First-principles data

LaYO2F2 [P4mm]
functional: SevenNet-l3i5+D3(BJ) (machine-learned potential)
average volume per atom: 14.8 Å3/atom

Ag2 Cl6 Cs1 Rh1 [R-3]
functional: revTPSS
remark: doubtful: it includes the strain energy of another functional's geometry
formation energy per atom: -0.81 eV/atom

AuGaSn [F-43m]
functional: r2SCAN
λe-ph: 0.668
electron mean free path at 300 K: 7.910 nm

Ag1 Cd1 Y4 [P4/mmm]
functional: PBEsol
formation energy per atom: -0.20 eV/atom